Computed values

Compound & Space group & System & Functional & Remark & Result \\
\hline
Mg2ZnHg4Te7 & R3m & - & mBEEF & doubtful: it includes the strain energy of another functional's geometry & E_f -0.50 eV per atom \\
CoCrF6 & R-3 & - & HSE03 & - & magnetic moment per atom 0.12 Bohr magnetons per atom \\
HfZrTi2Se8 & - & sheet & r²SCAN & - & computed Eg (direct) 0.258 eV \\
Ta4Ge3P & R-3m & - & WC & - & average DOS within approximately ±0.2 eV of the Fermi level 0.379 states/eV per atom \\